Computed values

Task: estimate the HISS result for Al6Ga2Mn (P-62m) (P-62m chemical order, 0% hetero-pairs).
Answer: computed energy gap 0.00 eV

Q: What does SevenNet-l3i5 (machine-learned potential) give for Al5FeMn2 (Amm2)?
A: The average volume per atom is 13.5 Å3/atom.

Task: estimate the r2SCAN result for RbCs3OCl2 (Immm).
Answer: formation enthalpy -1.73 eV atom⁻¹

Task: estimate the PBEsol result for chalcopyrite MgSiAs2 (I-42d) (biaxial ε∥ = -4.5%, (100) plane).
Answer: average volume per atom 22.3 Å3/atom

Q: What does HSE06 give for IrLu5LaSe2 (Amm2) (remark: doubtful: it includes the strain energy of another functional's geometry)?
A: The formation enthalpy is -0.91 eV atom⁻¹.

Q: What does PET-MAD-S 1.6 (machine-learned potential) give for Zn2Pb3S2Te3 (Imm2)?
A: The formation enthalpy is -0.42 eV atom⁻¹.

Q: What does HSEsol give for β-O (R-3m) (+2% biaxial strain in the (0001) plane)?
A: The net magnetic moment μ is 1.00 μ_B/atom.

Task: estimate the r2SCAN result for Ir7CoRu4 (C2) (-3.6% uniaxial deformation along [010]).
Answer: average volume per atom 13.4 Å3/atom